Computed values

## alpha-O$_{5}$V$_{2}$, As incorporated on the O sublattice ($\mathrm{As_{O}}$) (2-fold site), 1 in every 20 substituted
r²SCAN results
avg. dopant–NN distance (2 neighbors): 1.793 Å
volume change per atom: 0.882 %

## PNO (Cc), F substituting for O, 1 in 12
r²SCAN results
remark: doubtful: the result may have an error that comes from the set-up or the analysis
avg. dopant–NN distance (2 neighbors): 1.957 Å

## B$_{4}$Li$_{2}$O$_{7}$ (#110), As incorporated on the O sublattice ($\mathrm{As_{O}}$) (site 3 of 4), 1 in every 28 substituted
HSE06 results
avg. dopant–NN distance (2 neighbors): 2.059 Å
volume change per atom: 6.188 %

## AsKSe$_{2}$ (#9), I incorporated on the Se sublattice ($\mathrm{I_{Se}}$) (site 2 of 4), 1 in every 16 substituted
PBEsol results
remark: doubtful: the result may have an error that comes from the set-up or the analysis
avg. dopant–NN distance (2 neighbors): 3.062 Å

## Rb2CaZnF6 (Fm-3m), Br substituting for F, 1 in 24
r²SCAN results
avg. dopant–NN distance (2 neighbors): 2.481 Å
volume change per atom: 4.771 %

## NaFeO$_{2}$ (sodium iron oxide) (#7), Cl incorporated on the O sublattice ($\mathrm{Cl_{O}}$) (site 2 of 2), 1 in every 16 substituted
HSE06 results
remark: doubtful: the result may have an error that comes from the set-up or the analysis
avg. dopant–NN distance (2 neighbors): 2.442 Å

## K$_{2}$Pb$_{2}$O$_{3}$ (potassium lead oxide) (#199), Cl incorporated on the O sublattice ($\mathrm{Cl_{O}}$), 1 in every 12 substituted
r²SCAN results
avg. dopant–NN distance (2 neighbors): 2.851 Å
volume change per atom: 5.270 %

## BaTeSe2 (P4mm), Bi substituting for Se, 6.25% Bi
PBEsol results
avg. dopant–NN distance (2 neighbors): 3.108 Å
volume change per atom: 3.051 %

## CsBr$_{3}$ (cesium bromide) (#62), Se incorporated on the Br sublattice ($\mathrm{Se_{Br}}$) (4-fold site), 1 in every 24 substituted
HSE06 results
remark: doubtful: the cells may differ in a second way, such as a distortion that only some of them made, so their differences needn't come from the stated change
avg. dopant–NN distance (2 neighbors): 2.418 Å

## double perovskite Ba$_{2}$DyNbO$_{6}$, Cl incorporated on the O sublattice ($\mathrm{Cl_{O}}$), dopant: Cl, 16.7%
PBEsol results
avg. dopant–NN distance (2 neighbors): 2.743 Å
volume change per atom: 16.28 %

## BaAgAuS$_{2}$ (barium silver gold sulfide) (#12), Pb incorporated on the Au sublattice ($\mathrm{Pb_{Au}}$), 1 in every 6 substituted
r²SCAN results
avg. dopant–NN distance (2 neighbors): 3.068 Å
volume change per atom: 13.20 %

## K-Na-Au-Bi compound K$_{3}$NaAu$_{2}$Bi$_{2}$ (#6), In incorporated on the Au sublattice ($\mathrm{In_{Au}}$), 1 in every 8 substituted
r²SCAN results
remark: doubtful: the result may have an error that comes from the set-up or the analysis
avg. dopant–NN distance (2 neighbors): 2.881 Å